DFT results

SiBr<sub>2</sub>I* dissociation into SiBrI* + Br* on ScSi(010) (Sc/Si termination, c < a < b setting) by rev-vdW-DF2 (remark: further bonds break past the saddle) -> Br-Si bond length in the transition state (breaking bond) 2.83 angstrom, transition-state imaginary-mode wavenumber with immobile slab atoms, sign dropped 59 cm⁻¹, net QTAIM charge on the adsorbate in the transition state -1.21 e, E<sub>ZPE</sub>(TS) − E<sub>ZPE</sub>(IS) -0.01 eV